- TiVMo2O6 [R3]: r2SCAN+U effective density of states in the valence band at room temperature 1.8e+20 cm^-3, energy separation to the next valence band of the same spin 0.05 eV, absolute VBM↑–VBM↓ separation 0.82 eV